Calculated properties

formula & space group & case & method & remark & result \\
\hline
Sc$_{2}$PdSb$_{3}$ & P$\bar{4}$m2 & (001)-plane biaxial strain: -1.5% & r2SCAN & - & density of states within about 0.2 eV of the Fermi level 0.544 states/eV per atom; energy relative to the unstrained cell 5.143 meV/atom; mean in-plane stress, positive in tension -2.420 GPa \\
AlB2-type tantalum diboride & - & - & LDA & - & density of states within about 0.2 eV of the Fermi level 0.331 states/eV per atom; mean Fermi velocity 8.832 10⁵ m/s \\
MgLu3Rh3Cu2 & Amm2 & - & WC & - & density of states within about 0.2 eV of the Fermi level 0.418 states/eV per atom \\
In$_{4}$C$_{3}$ & R$\bar{3}$m & - & SOGGA & - & density of states within about 0.2 eV of the Fermi level 0.047 states/eV per atom \\
TaV$_{7}$ & I4/mmm & external pressure of 12 GPa & PBEsol & - & density of states within about 0.2 eV of the Fermi level 1.585 states/eV per atom \\
SnTiH6 & Fm-3m & - & PBEsol & - & density of states within about 0.2 eV of the Fermi level 0.845 states/eV per atom; spin polarisation near the Fermi level 89.74 %; largest spin moment on one atom 1.137 μB \\
Eu$_{3}$Bi$_{2}$ & R$\bar{3}$c & - & PBEsol & doubtful & density of states within about 0.2 eV of the Fermi level 2.805 states/eV per atom \\
B2 RhGa & - & - & LDA & - & density of states within about 0.2 eV of the Fermi level 0.405 states/eV per atom; mean Fermi velocity 4.859 10⁵ m/s; shear modulus (Hill average) 66.46 GPa; Young's modulus (Hill average) 181.8 GPa; elastic constant C11 292.0 GPa; elastic constant C12 198.0 GPa \\